Q: What does HSE06 on r²SCAN geometries give for ZnO (P63mc) at a doping level of 1.2×10²¹ cm⁻³ (2.78% substitution of Zn by Al) (periodically doped with neutral impurities, r2SCAN cell parameters from before doping, excluding SOC) (remark: not checked against measurements)?
A: The electron–dopant coupling strength (RMS matrix element × cell volume, Δk = 0.60 Å⁻¹, 1.05 eV from the CB edge) is 22 eV Å³.

Q: What does TASK on r²SCAN geometries give for GaN:O (P6_3mc, N_O = 9.2×10²⁰ cm⁻³, substitutional on 2.08% of the N sublattice) (periodically doped with neutral impurities, r2SCAN cell parameters from before doping, excluding SOC) (remark: not checked against measurements)?
A: The electron–dopant coupling strength (RMS matrix element × cell volume, Δk = 0.61 Å⁻¹, 1.21 eV from the CB edge) is 110 eV Å³.

Q: What does LAK on r²SCAN geometries give for GaN:Ge (P6_3mc, N_Ge = 6.1×10²⁰ cm⁻³, substitutional on 1.39% of the Ga sublattice) (periodically doped with neutral impurities, r2SCAN cell parameters from before doping, excluding SOC) (remark: not checked against measurements)?
A: The electron–dopant coupling strength (RMS matrix element × cell volume, Δk = 0.40 Å⁻¹, 0.65 eV from the CB edge) is 110 eV Å³.

Q: What does LAK on r²SCAN geometries give for Si-site-doped SiGe (F-43m) with 3.7×10²⁰ N atoms per cm³ (1.56% of that sublattice) (periodically doped ordered alloy, neutral impurities, r2SCAN cell parameters from before doping, excluding SOC) (remark: not checked against measurements)?
A: The electron–dopant coupling strength (RMS matrix element × cell volume, Δk = 0.57 Å⁻¹, 0.04 eV from the CB edge) is 140 eV Å³.

Task: estimate the DFT (r2SCAN) result for InGaZnO4 (R3m) with Nb on 25% of the Zn sites (3.1×10²¹ cm⁻³) (crystal with Ga and Zn in separate layers, periodic array of neutral dopants, at the undoped r2SCAN lattice, no spin-orbit coupling) (remark: not checked against measurements).
Answer: electron–dopant coupling strength (RMS matrix element × cell volume, Δk = 1.12 Å⁻¹, 2.69 eV from the CB edge) 20 eV Å³

Task: estimate the DFT (r2SCAN) result for As-site-doped InAs (F-43m) with 2.8×10²⁰ S atoms per cm³ (1.56% of that sublattice) (periodically arranged neutral impurities, cell dimensions from r2SCAN+rVV10 for the undoped crystal, no spin-orbit interaction) (remark: not checked against measurements).
Answer: electron–dopant coupling strength (RMS matrix element × cell volume, Δk = 0.45 Å⁻¹, 1.25 eV from the CB edge) 110 eV Å³

Task: estimate the TASK on r²SCAN geometries result for In₂O₃:Sn (Ia-3, [Sn] = 4.8×10²⁰ cm⁻³, 1.56% of In sites) (neutral dopant in a periodic supercell, site coordinated by 6 O, undoped r2SCAN lattice parameters, site symmetry -3, without SOC) (remark: not checked against measurements; another form is close in energy, and other methods may prefer it).
Answer: electron–dopant coupling strength (RMS matrix element × cell volume, Δk = 0.54 Å⁻¹, 0.99 eV from the CB edge) 67 eV Å³

Task: estimate the DFT (r2SCAN) result for As-site-doped InAs (F-43m) with 5.6×10²⁰ Bi atoms per cm³ (3.12% of that sublattice) (periodically arranged neutral impurities, cell dimensions from r2SCAN+rVV10 for the undoped crystal, no spin-orbit interaction) (remark: not checked against measurements).
Answer: electron–dopant coupling strength (RMS matrix element × cell volume, Δk = 0.90 Å⁻¹, 1.27 eV from the CB edge) 61 eV Å³

Task: estimate the TASK on r²SCAN geometries result for In₂O₃:Y (Ia-3, [Y] = 9.5×10²⁰ cm⁻³, 3.12% of In sites) (neutral dopant in a periodic supercell, site coordinated by 6 O, undoped r2SCAN lattice parameters, site symmetry 2, without SOC) (remark: not checked against measurements; another form is close in energy, and other methods may prefer it).
Answer: electron–dopant coupling strength (RMS matrix element × cell volume, Δk = 0.62 Å⁻¹, 1.21 eV from the CB edge) 60 eV Å³

Q: What does TASK on r²SCAN geometries give for Ga-site-doped GaAs (F-43m) with 6.9×10²⁰ Sn atoms per cm³ (3.12% of that sublattice) (periodically doped with neutral impurities, r2SCAN cell parameters from before doping, excluding SOC) (remark: not checked against measurements)?
A: The electron–dopant coupling strength (RMS matrix element × cell volume, Δk = 0.96 Å⁻¹, 0.42 eV from the CB edge) is 64 eV Å³.

Q: What does LAK on r²SCAN geometries give for SiC (polytype 3C, space group F-43m, dopant Te, C-site dopant occupancy 6.25%, concentration 3.0×10²¹ cm⁻³) (periodically doped with neutral impurities, r2SCAN cell parameters from before doping, excluding SOC) (remark: not checked against measurements)?
A: The electron–dopant coupling strength (RMS matrix element × cell volume, Δk = 1.44 Å⁻¹, 0.00 eV from the CB edge) is 210 eV Å³.

Q: What does HSE06 on r²SCAN geometries give for rhombohedral InGaZnO₄ (R3m) with Al substituting for 25% of the Ga (3.1×10²¹ dopants per cm³) (crystalline, Ga and Zn in distinct layers, ordered neutral dopants, lattice constants fixed at pristine r2SCAN values, SOC neglected) (remark: not checked against measurements)?
A: The electron–dopant coupling strength (RMS matrix element × cell volume, Δk = 1.12 Å⁻¹, 2.69 eV from the CB edge) is 21 eV Å³.

Q: What does HSE06 on r²SCAN geometries give for nitrogen-doped 4H-SiC (P6_3mc) containing 1.3×10²¹ cm⁻³ of substitutional N_Si (2.78% of that sublattice) (charge-neutral periodic doping, quasicubic site bonded to 4 carbon atoms, cell fixed to the undoped r2SCAN lattice, dopant site symmetry m, no spin-orbit interaction) (remark: not checked against measurements; another form is close in energy, and other methods may prefer it)?
A: The electron–dopant coupling strength (RMS matrix element × cell volume, Δk = 0.79 Å⁻¹, 0.40 eV from the CB edge) is 80 eV Å³.

Q: What does HSE06 on r²SCAN geometries give for P42/mnm SnO₂ with [H_O] = 1.7×10²¹ cm⁻³ (3.12% of O sites) (periodically doped with neutral impurities, r2SCAN cell parameters from before doping, excluding SOC) (remark: not checked against measurements)?
A: The electron–dopant coupling strength (RMS matrix element × cell volume, Δk = 0.82 Å⁻¹, 1.90 eV from the CB edge) is 210 eV Å³.

Task: estimate the DFT (r2SCAN) result for SiC (polytype 3C, space group F-43m, dopant Te, Si-site dopant occupancy 3.7%, concentration 1.8×10²¹ cm⁻³) (ordered neutral dopants, r2SCAN lattice parameters of the pristine host, site symmetry -43m, spin-orbit coupling neglected) (remark: not checked against measurements; another form is close in energy, and other methods may prefer it).
Answer: electron–dopant coupling strength (RMS matrix element × cell volume, Δk = 0.96 Å⁻¹, 0.89 eV from the CB edge) 3 eV Å³

Q: What does LAK on r²SCAN geometries give for rhombohedral InGaZnO₄ (R3m) with W substituting for 11.1% of the Zn (1.4×10²¹ dopants per cm³) (ordered uncharged dopants of point symmetry m, crystal with separate gallium and zinc layers, r2SCAN-optimized lattice of the undoped material, spin-orbit effects ignored) (remark: not checked against measurements)?
A: The electron–dopant coupling strength (RMS matrix element × cell volume, Δk = 0.73 Å⁻¹, 1.51 eV from the CB edge) is 11 eV Å³.

Q: What does TASK on r²SCAN geometries give for antimony-doped 4H-SiC (P6_3mc) containing 1.0×10²¹ cm⁻³ of substitutional Sb_C (2.08% of that sublattice) (periodically repeated neutral dopants, h site coordinated by 4 Si, r2SCAN lattice constants of the pristine host, site symmetry 3m, no SOC) (remark: not checked against measurements; another form is close in energy, and other methods may prefer it)?
A: The electron–dopant coupling strength (RMS matrix element × cell volume, Δk = 1.18 Å⁻¹, 0.00 eV from the CB edge) is 110 eV Å³.

Task: estimate the LAK on r²SCAN geometries result for SiC (polytype 3C, space group F-43m, dopant Sn, C-site dopant occupancy 3.12%, concentration 1.5×10²¹ cm⁻³) (periodically doped with neutral impurities, r2SCAN cell parameters from before doping, excluding SOC) (remark: not checked against measurements).
Answer: electron–dopant coupling strength (RMS matrix element × cell volume, Δk = 1.44 Å⁻¹, 0.00 eV from the CB edge) 110 eV Å³

Q: What does DFT (r2SCAN) give for β-Ga2O3 (C2/m) with F on 5.56% of the O sites (3.2×10²¹ cm⁻³) (periodic array of neutral dopants, site beside 3 Ga (1 of them tetrahedral), at the undoped r2SCAN lattice, site symmetry m, no spin-orbit coupling) (remark: not checked against measurements; another form is close in energy, and other methods may prefer it)?
A: The electron–dopant coupling strength (RMS matrix element × cell volume, Δk = 0.87 Å⁻¹, 1.74 eV from the CB edge) is 40 eV Å³.

Task: estimate the DFT (r2SCAN) result for SiC (polytype 3C, space group F-43m, dopant Te, C-site dopant occupancy 3.7%, concentration 1.8×10²¹ cm⁻³) (periodically doped with neutral impurities, r2SCAN cell parameters from before doping, excluding SOC) (remark: not checked against measurements; its carriers just fill a band of the ordered array, and might be free in a random alloy).
Answer: electron–dopant coupling strength (RMS matrix element × cell volume, Δk = 0.96 Å⁻¹, 0.89 eV from the CB edge) 140 eV Å³

Q: What does DFT (r2SCAN) give for germanium (space group Fd-3m) with a substitutional lead concentration of 1.4×10²¹ atoms/cm³ (3.12 at.%) (periodically repeated neutral dopants, lattice constants fixed at the undoped r2SCAN values, no SOC, L-point conduction band edge) (remark: not checked against measurements)?
A: The electron–dopant coupling strength (RMS matrix element × cell volume, Δk = 1.11 Å⁻¹, 0.03 eV from the CB edge) is 10 eV Å³.

Q: What does LAK on r²SCAN geometries give for 4H-SiC (P63mc) with As on 1.56% of the C sites (7.6×10²⁰ cm⁻³) (periodic array of neutral dopants, site beside 4 Si (hexagonal), at the undoped r2SCAN lattice, site symmetry 3m, no spin-orbit coupling) (remark: not checked against measurements; another form is close in energy, and other methods may prefer it)?
A: The electron–dopant coupling strength (RMS matrix element × cell volume, Δk = 1.18 Å⁻¹, 0.00 eV from the CB edge) is 140 eV Å³.

Q: What does TASK on r²SCAN geometries give for germanium (space group Fd-3m) with a substitutional tellurium concentration of 1.4×10²¹ atoms/cm³ (3.12 at.%) (periodically repeated neutral dopants, lattice constants fixed at the undoped r2SCAN values, no SOC, L-point conduction band edge) (remark: not checked against measurements)?
A: The electron–dopant coupling strength (RMS matrix element × cell volume, Δk = 1.11 Å⁻¹, 0.03 eV from the CB edge) is 84 eV Å³.

Q: What does DFT (r2SCAN) give for Sb-doped Si₃Ge (P-4m2, 0.694% of Si sites substituted, 2.5×10²⁰ cm⁻³) (ordered alloy, periodic array of neutral dopants, site beside 2 Si and 2 Ge, at the undoped r2SCAN lattice, site symmetry mm2, no spin-orbit coupling) (remark: not checked against measurements; another form is close in energy, and other methods may prefer it)?
A: The electron–dopant coupling strength (RMS matrix element × cell volume, Δk = 0.38 Å⁻¹, 0.18 eV from the CB edge) is 5 eV Å³.

Task: estimate the LAK on r²SCAN geometries result for In₂O₃:H (Ia-3, [H] = 9.5×10²⁰ cm⁻³, 2.08% of O sites) (periodically doped with neutral impurities, r2SCAN cell parameters from before doping, excluding SOC) (remark: not checked against measurements).
Answer: electron–dopant coupling strength (RMS matrix element × cell volume, Δk = 0.62 Å⁻¹, 1.21 eV from the CB edge) 160 eV Å³

Q: What does HSE06 on r²SCAN geometries give for P42/mnm SnO₂ with [Nb_Sn] = 1.7×10²¹ cm⁻³ (6.25% of Sn sites) (periodically doped with neutral impurities, r2SCAN cell parameters from before doping, excluding SOC) (remark: not checked against measurements)?
A: The electron–dopant coupling strength (RMS matrix element × cell volume, Δk = 0.82 Å⁻¹, 1.90 eV from the CB edge) is 46 eV Å³.

Q: What does DFT (r2SCAN) give for germanium-doped 4H-SiC (P6_3mc) containing 1.0×10²¹ cm⁻³ of substitutional Ge_C (2.08% of that sublattice) (periodic supercell, dopant charge state q = 0, k site next to 4 Si, undoped r2SCAN cell parameters, site point group 3m, SOC not included) (remark: not checked against measurements; another form is close in energy, and other methods may prefer it)?
A: The electron–dopant coupling strength (RMS matrix element × cell volume, Δk = 1.18 Å⁻¹, 0.00 eV from the CB edge) is 40 eV Å³.

Q: What does LAK on r²SCAN geometries give for silicon (space group Fd-3m) substitutionally doped with germanium to 9.2×10²⁰ atoms/cm³ (1.85 atomic percent) (periodically doped with neutral impurities, r2SCAN cell parameters from before doping, excluding SOC) (remark: not checked against measurements)?
A: The electron–dopant coupling strength (RMS matrix element × cell volume, Δk = 1.09 Å⁻¹, 0.14 eV from the CB edge) is 9 eV Å³.

Task: estimate the LAK on r²SCAN geometries result for P42/mnm SnO₂ with [Si_Sn] = 1.1×10²¹ cm⁻³ (4.17% of Sn sites) (periodically doped with neutral impurities, r2SCAN cell parameters from before doping, excluding SOC) (remark: not checked against measurements).
Answer: electron–dopant coupling strength (RMS matrix element × cell volume, Δk = 0.65 Å⁻¹, 1.50 eV from the CB edge) 53 eV Å³

Task: estimate the TASK on r²SCAN geometries result for Sn-doped Si₃Ge (P-4m2, 6.25% of Ge sites substituted, 7.5×10²⁰ cm⁻³) (periodically doped ordered alloy, neutral impurities, r2SCAN cell parameters from before doping, excluding SOC) (remark: not checked against measurements).
Answer: electron–dopant coupling strength (RMS matrix element × cell volume, Δk = 0.57 Å⁻¹, 0.21 eV from the CB edge) 2 eV Å³

Task: estimate the LAK on r²SCAN geometries result for phosphorus-doped 4H-SiC (P6_3mc) containing 3.0×10²¹ cm⁻³ of substitutional P_Si (6.25% of that sublattice) (periodic supercell, dopant charge state q = 0, k site next to 4 C, undoped r2SCAN cell parameters, site point group 3m, SOC not included) (remark: not checked against measurements; another form is close in energy, and other methods may prefer it).
Answer: electron–dopant coupling strength (RMS matrix element × cell volume, Δk = 1.18 Å⁻¹, 0.00 eV from the CB edge) 20 eV Å³

Task: estimate the TASK on r²SCAN geometries result for Ga-site-doped GaAs (F-43m) with 6.9×10²⁰ Si atoms per cm³ (3.12% of that sublattice) (periodically doped with neutral impurities, r2SCAN cell parameters from before doping, excluding SOC) (remark: not checked against measurements).
Answer: electron–dopant coupling strength (RMS matrix element × cell volume, Δk = 0.96 Å⁻¹, 0.42 eV from the CB edge) 72 eV Å³